DFT results

crystal  space group  case  functional  remark  surface energy per unit area [J/m2]
AlPtSm  #62  (1 0 0)-oriented surface  r²SCAN  -  1.37
Hf2N4Si  #227  (2 1 0)-oriented surface  GGA-PBEsol  -  1.53
beta-tetraphosphorus trisulfide diiodide  -  (1 2 0)-oriented surface  r2SCAN+rVV10  -  0.18
Cu3SSe2  #63  (1 0 0)-oriented surface  r²SCAN  -  0.41
SbTe3  #63  (1 1 1)-oriented surface  r2SCAN+D4  perhaps lowered by a distortion  0.11
Mg2N3Pa  #12  (1 3 1)-oriented surface  r²SCAN  -  0.89
AlNa3O3  #12  (1 1 0)-oriented surface  r²SCAN  -  0.74
CuP3Si2  #9  (0 1 0)-oriented surface  r²SCAN  -  0.92
LaO2Tl  #166  (0001)-oriented surface  r²SCAN  may be polar  0.74
Ca3Cu2LaSi6Sr2Zn4  #12  (1 0 1)-oriented surface  r²SCAN  -  1.02
ordered GaTe0.5Se0.5  #160  (0001)-oriented surface  r²SCAN  -  0.04
AlCd2LiP4Si  #5  (1 2 0)-oriented surface  r²SCAN  -  0.74
AlO4W  #113  (1 0 1)-oriented surface  r2SCAN+U  -  1.42
Ir2Ga2Sn  Pbcn  (021) surface  r²SCAN  -  1.33
Cl2HgSSn  #63  (0 0 1)-oriented surface  r²SCAN  -  0.19
GaMnNi2  #139  (1 0 1)-oriented surface  r²SCAN  -  2.06